With r2SCAN, we obtain for monoclinic Ag3FS2SeTe in Cm (remark: doubtful: the cell and its end members may not have kept one structure) an energy of mixing from Ag3TeS3F and Ag3TeSe3F in the R3m structure of -3.134 meV/atom.
With HSE06, we obtain for the (010) surface of V2Ti2O7 in P-1 (15.0 Å film) (remark: doubtful: the cells may be in different spin or electronic states, so their differences needn't come from the stated change) a calculated band gap of 1.94 eV.
Calculations on the (010) surface of Hf2N in Pnnm (13.6 Å film) with r2SCAN yield a work function of 3.73 eV.
With r2SCAN-L, we obtain for orthorhombic La2MgSn8 in Cmmm a density of states within about 0.4 eV of the Fermi level of 0.542 states/eV per atom.
With MS2, we obtain for a neutral Au vacancy (site 4 of 5) in Au14AgAl in P4/mmm (32-atom cell, from the pure elements) (remark: doubtful: it includes the strain energy of another functional's geometry) a defect formation energy of 0.96 eV.
With r2SCAN+D3(BJ), we obtain for an orthorhombic AlBP2(100) slab in Pmn2_1 (12.1 Å film) a calculated smallest direct gap of 2.043 eV.
With optB88-vdW, we obtain for rhombohedral AsBa3Ca3P5 in R3 (remark: doubtful: it includes the strain energy of another functional's geometry) an energy of mixing from BaCaAs2 and BaCaP2 in the P-6m2 structure of 3.806 meV/atom.
Calculations on the (111) surface of RhNi3 in Pm-3m (4.1 Å film) with PBEsol yield a surface energy of 2.16 J/m2.